DFT results

Compound & Space group & Method & Remark & E$_f$ [eV/atom] \\
\hline
Cu$_2$HgTe$_2$ (copper mercury telluride) & Pmmn, orthorhombic & SG4 & - & 0.03 \\
Mg$_2$CdZnSeS$_3$ & Pm, monoclinic & r²SCAN & - & -1.22 \\
intermetallic Y$_2$MgAl & P4/mmm, tetragonal & DFT-LDA & - & -0.30 \\
Cd8S7Se & P3m1 & HSE & doubtful: it includes the strain energy of another functional's geometry & -0.74 \\
Y6Pd2Li3Ag & I4mm & BEEF-vdW & - & -0.29 \\
intermetallic CdLaYAl & F$\bar{4}$3m, cubic & MACE-MPA-0 (machine-learned potential) & - & -0.36 \\
Pb$_2$CdS$_2$Se & I4/mmm, tetragonal & r²SCAN & - & -0.66 \\
CaAu2GaAl & I-4m2 & GGA-PBEsol & - & -0.61 \\
intermetallic LuAl & Pm$\bar{3}$m, cubic & GGA-PBEsol & - & -0.39 \\
B$_3$NP$_2$ & Imm2, orthorhombic & DFT-LDA & doubtful: it includes the strain energy of another functional's geometry & -0.48 \\
ScTeBr & C2/m & HSE06+D3(BJ) & - & -1.59 \\
LaSbO$_4$ & I4$_1$/a, tetragonal & DFT-LDA & - & -2.69 \\
PbWO5 & Cm & r²SCAN+rVV10 & doubtful: it includes the strain energy of another functional's geometry & -1.62 \\
Au3AsTe4 & I-42m & HSE & - & 0.01 \\
SrCa$_2$F$_6$ (strontium calcium fluoride) & P$\bar{3}$1m, trigonal & PET-MAD-S 1.6+D3(BJ) (machine-learned potential) & - & -4.18 \\
Rb2HgZnF6 & Fm-3m & SCAN & doubtful: it includes the strain energy of another functional's geometry & -2.48 \\
intermetallic NiLi$_7$ & Fm$\bar{3}$m, cubic & OFR2 & - & 0.11 \\
ordered AuIn$_{0.2}$Al$_{0.8}$ & P4/mmm, tetragonal & r²SCAN & - & -0.22 \\
HgMg$_3$S$_2$Te$_2$ & Cm, monoclinic & HSE & - & -1.03 \\
GePbSi2C3Sn & Cm & HSE & - & 0.67 \\
ordered Sn$_{0.5}$Ge$_{0.5}$ & Cm, monoclinic & LAK & doubtful: it includes the strain energy of another functional's geometry & 0.30 \\
intermetallic W$_5$Pt & Cmmm, orthorhombic & r²SCAN & - & 0.12 \\
HfMo$_2$N (hafnium molybdenum nitride) & P4/nmm, tetragonal & r²SCAN & - & -0.95 \\
Nb4AlGeC2 & P-6m2 & HSE & doubtful: it includes the strain energy of another functional's geometry & -0.66 \\